{"formula": "W3Se4Te2", "sg": "P-3m1", "xc": "LDA", "density of states within about 0.2 eV of the Fermi level [states/eV per atom]": 0.314}
{"formula": "ZrV2N", "sg": "P4/nmm", "xc": "r²SCAN", "density of states within about 0.2 eV of the Fermi level [states/eV per atom]": 0.809}
{"formula": "LaAl3", "sg": "Pmmn", "xc": "LDA", "density of states within about 0.2 eV of the Fermi level [states/eV per atom]": 0.359}
{"formula": "V2MoTe6", "sg": "C2/m", "case": "uniaxially strained by -1.5% along [010]", "xc": "SOGGA", "remark": "doubtful", "density of states within about 0.2 eV of the Fermi level [states/eV per atom]": 0.462}
{"formula": "Rh3Al2In", "sg": "P4/mmm", "xc": "PBEsol", "density of states within about 0.2 eV of the Fermi level [states/eV per atom]": 0.290, "shear modulus (Hill average) [GPa]": 93.10, "Young's modulus (Hill average) [GPa]": 241.0, "elastic constant C11 [GPa]": 338.1, "elastic constant C12 [GPa]": 103.5, "elastic constant C13 [GPa]": 150.4}
{"formula": "ordered Hf0.25Zr0.75C", "sg": "Pm-3m", "case": "lattice fixed to that of HfNb3C4", "xc": "LDA", "density of states within about 0.2 eV of the Fermi level [states/eV per atom]": 0.134}
{"formula": "PdSn", "sg": "P63/mmc", "xc": "WC", "density of states within about 0.2 eV of the Fermi level [states/eV per atom]": 0.482, "mean Fermi velocity [10⁵ m/s]": 8.225}
{"formula": "MgV4GaC2", "sg": "P-6m2", "xc": "HSE06", "density of states within about 0.2 eV of the Fermi level [states/eV per atom]": 0.364}
{"formula": "VWCN", "sg": "Pmn21", "xc": "r²SCAN", "density of states within about 0.2 eV of the Fermi level [states/eV per atom]": 0.122}
{"formula": "CuIr3", "sg": "Cmmm", "xc": "WC", "density of states within about 0.2 eV of the Fermi level [states/eV per atom]": 1.515, "mean Fermi velocity [10⁵ m/s]": 3.208}
{"formula": "PtAl3", "sg": "P-3m1", "case": "on the lattice of CuAl3", "xc": "PBEsol", "density of states within about 0.2 eV of the Fermi level [states/eV per atom]": 0.384, "mean Fermi velocity [10⁵ m/s]": 7.816, "Drude plasma energy (mean over directions) [eV]": 7.910, "Drude plasma energy (in the basal plane) [eV]": 7.186, "Drude plasma energy (along c) [eV]": 9.188, "resistivity times mean free path, ρλ (mean over directions) [10⁻¹⁶ Ω m²]": 8.383}
{"formula": "InZn", "sg": "I41/amd", "xc": "SOGGA", "density of states within about 0.2 eV of the Fermi level [states/eV per atom]": 0.337, "mean Fermi velocity [10⁵ m/s]": 15.80}